Calculated properties

[r2SCAN+rVV10] Cs2Ho2PaS6 [C2/m, no. 12]: Ho–S nearest-neighbor distance = 2.74 Å, Pa–S nearest-neighbor distance = 2.74 Å, Cs–S nearest-neighbor distance = 3.49 Å
[r2SCAN+U] Tl2PuI2Br4 [C2/m]: Pu–Br nearest-neighbor distance = 2.77 Å, Pu–I nearest-neighbor distance = 3.00 Å, Tl–Br nearest-neighbor distance = 3.37 Å